trigonal VMo₄S₄Se₆ (P3m1, No. 156) by HSE06 -> largest spin moment on one atom 1.230 μB
tetragonal PtS (P4₂/m, No. 84) by GFN1-xTB (tight binding) -> mean electron mass 0.48 m_e
Ca5BiPO2 (Cm) by mBEEF (remark: doubtful) -> mean electron mass 0.54 m_e
monoclinic Lu₂Mo₂C₃ (C2/m, No. 12), +1.5% biaxial strain in the (001) plane by r²SCAN -> density of states within about 0.2 eV of the Fermi level 0.308 states/eV per atom, energy relative to the unstrained cell 6.631 meV/atom, mean in-plane stress, positive in tension 5.219 GPa
CdSn4Se5 (I4/m), at 3 GPa by LAK -> volume 27 Å³/atom
triclinic C₁₂H₁₂N₂Te₂ (P-1, No. 2) by r2SCAN+D3(BJ) -> longest distance from N to its first shell of neighbours 1.338 Å
orthorhombic PF₃ (Ama2, No. 40) by GW (G0W0 from r2SCAN) -> calculated smallest direct gap 10.58 eV
CsNaPdSe2 (Imm2) by HSE06 -> calculated smallest direct gap 1.988 eV, hole mass (harmonic mean over directions) 0.695 m_e